r2SCAN+U+rVV10 run on RbTlV2Cl8 (rubidium thallium vanadium chloride) (space group R-3) finished: absolute local spin moment on V including SOC = 1.66 μ_B, total spin magnetic moment with spin-orbit coupling = 4.00 μB per formula unit
DFT-r2SCAN run on BaPd2InSb (barium palladium indium antimonide) (space group P4/nmm) finished: formation energy = -0.8 eV per atom
r2SCAN+rVV10 run on BaUBr6 (barium uranium bromide) (space group Cc) finished: electron effective mass for density of states calculations = 18 m₀, conduction-band effective DOS at 300 K = 1.9e+21 cm⁻³, energy offset of the next same-spin conduction band = 0.00 eV, hole DOS effective mass = 16 m₀, VB effective density of states at 300 K = 1.6e+21 cm⁻³, splitting between the top valence band and the next same-spin band = 0.00 eV
DFT-r2SCAN run on Li-Rh compound LiRh (space group P-6m2) finished: PDOS(E_F) of rhodium 4d orbitals per eV per atom of Rh = 0.94
DFT-r2SCAN run on Ba-Mg-In compound BaMg3In2 (space group C2/m) finished: compression modulus = 35 GPa
DFT-r2SCAN run on Sc(O2)(PO4) (space group P2_1/c) finished: magnetic moment per atom = 0.0 μB/atom
r2SCAN+rVV10 run on Se2O5 (space group P21/c) finished: number of electrons in occupied 4p states per Se atom = 1.8, normalized first moment of the occupied Se 4p projected density of states about the VBM = -4.88 eV, number of electrons in occupied 2p states per O atom = 4.7, normalized first moment of the occupied O 2p projected density of states about the VBM = -2.31 eV
r2SCAN+U+rVV10 run on Ti3TeCl7 (space group P3m1) finished: number of electrons in occupied 3p states per Cl atom = 5.4, normalized first moment of the occupied Cl 3p projected density of states about the VBM = -3.78 eV
DFT-r2SCAN run on Sr11Ru4O24 (strontium ruthenium oxide) (space group I4_1/a) finished: number of electrons in occupied 4d states per Ru atom = 5.3, normalized first moment of the occupied Ru 4d projected density of states about the VBM = -5.19 eV, number of electrons in occupied 2p states per O atom = 5.0, normalized first moment of the occupied O 2p projected density of states about the VBM = -2.41 eV
DFT-r2SCAN run on Sc-Pd-Pt compound Sc6PdPt5 (space group Cmmm) finished: reflection dip wavelength λ_dip = 440 nm, reflectance at the local minimum of the reflection spectrum = 15 %
r2SCAN+rVV10 run on Ca3BiP (calcium bismuth phosphide) (space group Pm-3m) finished: electron effective mass for density of states calculations = 0.079 m₀, conduction-band effective DOS at 300 K = 5.6e+17 cm⁻³, energy separation between the two lowest conduction bands = 0.19 eV, hole effective mass = 0.27 m₀, hole DOS effective mass = 0.48 m₀, VB effective density of states at 300 K = 8.5e+18 cm⁻³
DFT-r2SCAN run on Ni2ZnGe (nickel zinc germanide) (space group P4/mmm) finished: DOS(E_F) = 0.43 per eV per atom
DFT-r2SCAN run on NiAu2Zn (space group Fm-3m) finished: average QTAIM charge of Ni = 0.29 e, average QTAIM charge of Au = -0.48 e, average QTAIM charge of Zn = 0.68 e
DFT-r2SCAN run on V4C3S (space group P6_3/mmc) finished: largest sphere-integrated spin magnetisation = 0.54 μ_B
r2SCAN shifted to the HSE06 gap run on Mg2ZnWN4 (space group I-42m) finished: refractive index in the long-wavelength limit = 2.30, clamped-ion dielectric permittivity ε(∞) = 5.27, real part of the complex refractive index at 589 nm = 2.38, birefringence Δn at long wavelengths = 0.103, optical anisotropy Δn (589 nm) = 0.124, constringence = 21
r2SCAN+rVV10 run on CsRbAsH (space group Cm) finished: formation energy = -0.4 eV per atom
DFT-r2SCAN run on Sr-Cu-Au-Zn compound Sr2CuAu4Zn3 (space group P-4m2) finished: computed band gap including spin-orbit coupling = 0.00 eV
DFT-r2SCAN run on Sr-Ir-Ga compound SrIr4Ga6 (space group P-6m2) finished: real part of the dielectric constant at a wavelength of 633 nm = -6.0, imaginary part of the dielectric function at 633 nm = 21
DFT-r2SCAN run on SrPd2Ga (space group R-3m) (remark: metallic, and in good metals electrons carry most of the heat) finished: B/G = 2.37, v_l = 4.23 km/s, transverse elastic wave velocity v_t = 2.20 km/s, v_m = 2.46 km/s, Debye temperature θ_D = 273 K, minimum lattice thermal conductivity = 0.66 W/mK
DFT-r2SCAN run on Mo2Ir5Pd (space group Amm2) finished: reflection dip wavelength λ_dip = 690 nm, reflectance at the local minimum of the reflection spectrum = 61 %
r2SCAN+U run on Li4Cu3AcF12 (lithium copper actinium fluoride) (space group Im-3) finished: electronic density of states N(E_F) with SO coupling = 0.76 per eV per atom
DFT-HSE06 run on CsNiRhF6 (cesium nickel rhodium fluoride) (space group P312) finished: computed electronic band gap = 4.6 eV
r2SCAN+rVV10 run on C28H32N2O4S4 (space group P-1) finished: effective mass of electrons at an angle of 3° to the crystallographic b axis = 9.5 m₀, electron mass 14° off the a-axis = 16 m₀, conduction-band effective mass at 3° from the normal to the (001) plane = 48 m₀
r2SCAN+rVV10 run on Ba2PdCl6 (barium palladium chloride) (space group P2_1/c) finished: energy separation between the two highest valence bands = 0.00 eV
r2SCAN+U shifted to the HSE06 gap run on Cs4Rb2ZnFeO5 (space group Cm) finished: index of refraction at 589 nm for light polarized 39° from the c-axis = 1.92, refractive index at 589 nm for light polarized along b = 1.93, real part of the refractive index at 589 nm with the electric field 42° off the a axis = 1.95
r2SCAN+rVV10 run on VTeSe4 (space group P-1) finished: vanadium electric field gradient (V_zz) = 1.56 ×10²¹ V/m², asymmetry parameter of the electric field gradient at V = 0.85, modulus of the vanadium nuclear quadrupole coupling e²Qq/h = 1.96 MHz, frequency of the uppermost V NQR line = 0.388 MHz, tellurium electric field gradient (V_zz) = 48.1 ×10²¹ V/m², asymmetry parameter of the electric field gradient at Te = 0.47
DFT-r2SCAN run on Y5Si2Te (space group I4/mcm) finished: volume per atom = 26 Å³ per atom
DFT-r2SCAN run on Y-Ti-Ni compound Y3TiNi8 (space group R3m) finished: average Bader volume of Y = 14.1 Å³, average Bader volume of Ti = 11.7 Å³, average Bader volume of Ni = 14.8 Å³
r2SCAN+rVV10 run on Ba2CaCl6 (barium calcium chloride) (space group Immm) finished: number of electrons in occupied 5p states per Ba atom = 6.0, normalized first moment of the occupied Ba 5p projected density of states about the VBM = -10.35 eV, number of electrons in occupied 3p states per Cl atom = 5.8, normalized first moment of the occupied Cl 3p projected density of states about the VBM = -1.20 eV
r2SCAN + spin-orbit coupling run on NaRhTe2 (sodium rhodium telluride) (space group P-3m1) finished: SOC-corrected r2SCAN band gap = 0.25 eV
DFT-r2SCAN run on ScFeGe3 (space group Pbcm) finished: DOS(E_F) = 0.45 per eV per atom
DFT-r2SCAN run on La2Ni6AlSi (space group C2/m) finished: real part of the dielectric constant at a wavelength of 633 nm = -8.9, imaginary part of the dielectric function at 633 nm = 20